DFT results

Formula, Space group, Method, Result
Ta3Te2Se4, P-6m2, r2SCAN+rVV10, states at the Fermi level per eV per atom of its element (Ta 5d) 0.98; states at the Fermi level per eV per atom of its element (Te 5s) 0.007; states at the Fermi level per eV per atom of its element (Te 5p) 0.28; states at the Fermi level per eV per atom of its element (Se 4p) 0.12
SrCu4P2, R-3m, DFT-r2SCAN, states at the Fermi level per eV per atom of its element (Sr 4d) 0.47; states at the Fermi level per eV per atom of its element (Cu 3d) 0.075; states at the Fermi level per eV per atom of its element (P 3p) 0.21
MnAgAu2, I-4m2, DFT-r2SCAN, states at the Fermi level per eV per atom of its element (Mn 3d) 0.28; states at the Fermi level per eV per atom of its element (Ag 4d) 0.048; states at the Fermi level per eV per atom of its element (Au 5d) 0.060
BaPt2Cu3, P6/mmm, DFT-r2SCAN, states at the Fermi level per eV per atom of its element (Ba 5d) 0.22; states at the Fermi level per eV per atom of its element (Pt 5d) 0.17; states at the Fermi level per eV per atom of its element (Cu 3d) 0.079
La4PtTe3, Cmmm, r2SCAN+rVV10, states at the Fermi level per eV per atom of its element (La 5d) 0.94; states at the Fermi level per eV per atom of its element (La 4f) 0.10; states at the Fermi level per eV per atom of its element (Pt 5d) 0.10; states at the Fermi level per eV per atom of its element (Te 5s) 0.005; states at the Fermi level per eV per atom of its element (Te 5p) 0.082
Hf3FePd12, P4/mmm, DFT-r2SCAN, states at the Fermi level per eV per atom of its element (Hf 5d) 0.11; states at the Fermi level per eV per atom of its element (Fe 3d) 0.35; states at the Fermi level per eV per atom of its element (Pd 4d) 0.023
SrMg2Au2In, P-3m1, DFT-r2SCAN, states at the Fermi level per eV per atom of its element (Sr 4d) 0.62; states at the Fermi level per eV per atom of its element (Au 5d) 0.048; states at the Fermi level per eV per atom of its element (In 5s) 0.035; states at the Fermi level per eV per atom of its element (In 5p) 0.66
CrCoP, P-62m, DFT-r2SCAN, states at the Fermi level per eV per atom of its element (Cr 3d) 0.87; states at the Fermi level per eV per atom of its element (Co 3d) 0.91; states at the Fermi level per eV per atom of its element (P 3p) 0.18